{"compound": "Sr2TiRuO6", "space_group": "I4/m", "method": "DFT-PBEsol", "max. atomic spin moment ms [μ_B]": 0.014}